DFT results

At the r2SCAN+rVV10 level, the reaction [C5H7O2]* + MoO2Cl2 → Cl* + [C5H7O2]MoO2Cl* at a full inhibitor layer of acetylacetone (enol) (bound by Hacac → C5H7O2* + H*; 0.7 per nm²) on amorphous SiO2 surface with an OH density of 4.1 nm⁻² (in-plane cell area 1.45 nm²) (remark: one patch of a glass that a learned potential made; the slab has a lower form) shows a Bader charge of the reacting Si atom at the transition state of 3.30 e, a Bader charge of the reacting O atom at the transition state of -1.21 e, a Bader charge of the reacting Mo atom at the transition state of 2.56 e and a Bader charge of the reacting Cl atom at the transition state of -0.75 e.

At the RPBE ΔSCF on r2SCAN+rVV10 geometries level, an Al atom (bonded to 3 Cl, and to N of the surface) of intact adsorbed AlCl3 on clean (100) surface of TiN (θ = 0.86 nm⁻²) (remark: not checked against measurements) shows a core-level Al 2p3/2 binding-energy shift (relative to Al bonded to 3 Cl in gaseous AlCl3, after adding the adsorbate-free surface's work function) of -4.53 eV.

According to r2SCAN meta-GGA, F on O's site in amorphous In-Ga-Zn oxide (In:Ga:Zn = 3:2:1) (at an O site originally bonded to Ga at 1.86 Å, Ga at 1.95 Å, In at 2.15 Å, Fermi level at the conduction band minimum, against ½F2 and ½O2) (remark: a learned potential made the glass; not checked against measurements; one site in one model; includes a lasting rearrangement of the glass) has a formation energy (charge +1) of -1.10 eV.

At the ωB97M-V/SMD//B3LYP-D4 level, the aqueous cleavage of the Ge-S bond of Ge(OH)3-SGeH3 (a cluster model of sulfur-passivated germanium) by F⁻ (3 further explicit waters, etchant at 1 mol/L, associative path) (remark: this method missed its lab check) shows a gas-phase electronic part of the Gibbs energy barrier at 25 °C of -153.8 kJ/mol, a continuum solvation part of the Gibbs energy barrier at 25 °C of 124.2 kJ/mol, a zero-point part of the Gibbs energy barrier at 25 °C of 14.3 kJ/mol, a thermal enthalpy part of the Gibbs energy barrier at 25 °C of -5.8 kJ/mol and an entropic (-TΔS) part of the Gibbs energy barrier at 25 °C of 68.0 kJ/mol.

According to ωB97X-D3(BJ), gaseous ClOF (name: fluorooxochlorine) has a Hirshfeld charge on the Cl atom of 0.40 e, a Hirshfeld charge on the O atom of -0.26 e and a Hirshfeld charge on the F atom of -0.14 e.

According to CCSD(T)//ωB97X-D3(BJ), the gas-phase dissociation Ag(N2) → Ag + N2 (remark: not checked against measurements) has a bond dissociation energy at 0 K of 0.01 eV.

According to r2SCAN meta-GGA, a Ga atom (neighbours O at 1.85, 1.89, 2.06 and 2.08 Å; H at 1.69 Å; nearest metal Zn at 2.88 Å; 1.69 Å from the defect) at an O vacancy holding one H (charge 0; as H on metal; the missing O was bonded to 2 In, 1 Ga and 1 Zn; nearest metals In at 1.7 Å, Zn at 1.9 Å, Ga at 2.5 Å, In at 2.7 Å and Zn at 3.9 Å) in amorphous 1:2:1 indium-gallium-zinc oxide (remark: a learned potential made the glass; this form is never the stable one in HSE06) has a net s spin on the atom (in its PAW sphere) of 0.026 electrons, a net p spin on the atom (in its PAW sphere) of 0.029 electrons and a net d spin on the atom (in its PAW sphere) of 0.008 electrons.

According to HSE06 (relaxed in HSE06), F_i in a-Ga-Zn-O (Ga:Zn = 2:1) (fluoride site at q = -1, bond lengths F–Zn 1.98 Å, F–Ga 2.21 and 2.24 Å, Fermi level at the CBM, relative to ½F2) (remark: a learned potential made the glass; not checked against measurements; one site in one model; includes a lasting rearrangement of the glass) has a formation energy (charge -1) of -3.48 eV.

At the scalar-relativistic r2SCAN level, a free pair of neutral krypton and palladium atoms (lowest electronic state found, interaction energy divided by the bare nuclear Coulomb repulsion) (remark: not checked against measurements) shows a screening function (0.3 Å apart) of 0.126, a screening function (0.35 Å apart) of 0.0993, a screening function (0.4 Å apart) of 0.0806, a screening function (0.45 Å apart) of 0.0641, a screening function (0.5 Å apart) of 0.0509 and a screening function (0.6 Å apart) of 0.0340.

According to ωB97M-V//ωB97X-D3(BJ), the gas-phase dissociation TaCl4(NSi2H6)⁻ → TaCl4⁻ + NSi2H6 (remark: not checked against measurements; a ground state's spin is unsure) has a dissociation energy at 0 K of 4.36 eV.

At the r2SCAN+rVV10 level, pseudomorphic Zn on Pd(100) (remark: this method missed its lab check on wetting; the program warned about an electronic state; the slab's magnetism may be an artefact) shows an energy per atom to add monolayer 3 from the unstrained bulk metal of 0.07 eV.

According to r2SCAN+rVV10, the reaction Hf(PMe3)* + 4 F* → Hf vacancy + HfF4(PMe3)(g) at a top Hf atom (originally bonded to already come out onto the surface, 6.3 Å from its site, and has 6 F) on fluorinated m-HfO2(-111), F areal density 18.3 × 10¹⁴ cm⁻² (restructured surface, 1.31 nm² supercell) (remark: not checked against measurements; a state may be metastable; the surface has many rebuilt forms, and lower ones may exist; the surface is metastable, as it has a lower form) has a desorption energy of the etch product of 3.65 eV.